compound  symmetry  system  functional  result
ordered Hf0.5Ti0.5O2  No. 2  neutral V_Ti  r2SCAN  change of the net moment by a vacancy 0.00 μB
Be4Mo  No. 139  -  r2SCAN  bulk modulus 171 GPa
MnBi2Se4  No. 12  -  r2SCAN+rVV10  calculated band gap 0.99 eV
γ-Sn2Bi2O7  -  -  r2SCAN+rVV10  net moment 0.00 μB/atom